Mg7ZnO8 (R-3m) / r²SCAN / volume: 9.3 Å³ per atom
C$_{4}$H$_{16}$Cl$_{6}$N$_{2}$Pt (Immm, orthorhombic), P = 8 GPa / HSE06+D3 / volume: 9.7 Å³ per atom